Calculated properties

| Formula | Symmetry | Case | Method | Remark | E_form [eV] |
|---|---|---|---|---|---|
| Fe2PtNi | I4/mmm, no. 139 | point defect V_Pt^0, vs. pure elements, 32 atoms/cell | r²SCAN+rVV10 | doubtful: it includes the strain energy of another functional's geometry | 3.03 |
| PtPdS4 | P21/c, no. 14 | point defect Pt_Pd^0, vs. pure elements, 24 atoms/cell | SevenNet-0 (machine-learned potential) | doubtful: it includes the strain energy of another functional's geometry | 0.06 |
| Ga4PAs3 | Pm | neutral As-on-P antisite (site 2 of 2), 32-atom cell, from the pure elements | DFT (PBEsol) | - | 0.16 |
| HfSnS2Te2 | P3m1 | neutral S vacancy (next to 3 Hf), 24-atom cell, from the pure elements | DFT (LDA) | doubtful: it includes the strain energy of another functional's geometry | 4.51 |
| YPd6Cu6 | C2/m | neutral Pd-on-Cu antisite (site 2 of 2), 26-atom cell, from the pure elements | MACE-MPA-0 (machine-learned potential) | - | 0.18 |
| Pd7Ge | Fm-3m, no. 225 | point defect V_Ge^0, 32-atom cell, Pd-rich growth conditions | DFT (PBEsol) | - | 1.45 |
| K3OBr | P4/mbm, no. 127 | point defect V_K^0 (10-fold site), vs. pure elements, 30 atoms/cell | r²SCAN+D4 | - | 1.99 |
| MgRhSi2 | Cmcm, no. 63 | point defect Rh_Si^0, vs. pure elements, 32 atoms/cell | DFT (PBEsol) | - | 0.26 |
| Ca2LaTaN4 | Pmn21, no. 31 | point defect Ca_Ta^0, vs. pure elements, 32 atoms/cell | DFT (PBEsol) | - | 7.32 |
| La2Pt4Al3Sn | P-4m2, no. 115 | point defect V_Pt^0 (site 1 of 3), vs. pure elements, 30 atoms/cell | BEEF-vdW | - | 2.14 |
| Rh3Pt5 | I4/mmm, no. 139 | point defect V_Pt^0 (next to 6 Pt and 6 Rh), 32-atom cell, Rh-rich growth conditions | DFT (PBEsol) | - | 1.42 |
| AuCu14Al | Amm2 | neutral Au-on-Cu antisite (site 2 of 7), 48-atom cell, from the pure elements | r²SCAN+SOC | doubtful: it includes the strain energy of another functional's geometry | -0.06 |
| Ca2IrPd3Ga4 | P-4m2 | neutral Ir-on-Pd antisite (4-fold site), 30-atom cell, from the pure elements | DFT (PBEsol) | - | 0.49 |
| MoCuAl2 | Cmmm, no. 65 | point defect Mo_Cu^0, vs. pure elements, 32 atoms/cell | DFT (r2SCAN) | - | 0.86 |
| CaInAlF6 | P312 | neutral H interstitial, 27-atom cell, from the pure elements | MACE-MPA-0 (machine-learned potential) | - | 1.34 |
| Sc5Sn3 | P63/mcm, no. 193 | point defect V_Sn^0, 32-atom cell, Sn-rich growth conditions | r²SCAN+SOC | - | 3.59 |
| Sc3Ir3Ge2Si | P31m, no. 157 | point defect Sc_Ir^0, vs. pure elements, 27 atoms/cell | PET-MAD-S 1.6 (machine-learned potential) | - | 1.04 |
| Ag2CuPTe4 | I-4 | neutral Ag vacancy (site 2 of 2), 32-atom cell, from the pure elements | PET-OMAD-S (machine-learned potential) | - | 0.27 |
| VCr3 | P4/mmm, no. 123 | point defect O_i^0, 32-atom cell, V-rich growth conditions | hybrid DFT (HSE06) | doubtful: it includes the strain energy of another functional's geometry | -1.52 |
| HfV3Al2C2 | P3m1, no. 156 | point defect Vac_V^0 (site 3 of 3), vs. pure elements, 32 atoms/cell | hybrid DFT (HSE06) | doubtful: it includes the strain energy of another functional's geometry | 3.89 |
| ZrTiGe2O8 | Cm, no. 8 | point defect V_O^0 (site 8 of 8), vs. pure elements, 36 atoms/cell | hybrid DFT (HSE06) | doubtful: it includes the strain energy of another functional's geometry | 5.58 |
| Cs3KAu2P2 | Pm | neutral Au-on-K antisite, 32-atom cell, from the pure elements | r²SCAN+D4 | - | 1.23 |
| Nb14WZn | P4/mmm | neutral Nb vacancy (site 4 of 5), 32-atom cell, from the pure elements | PET-MAD-S 1.6 (machine-learned potential) | - | 3.09 |
| LuLaO2 | R-3m, no. 166 | point defect H_i^0, vs. pure elements, 28 atoms/cell | DFT (LDA) | doubtful: it includes the strain energy of another functional's geometry | -0.20 |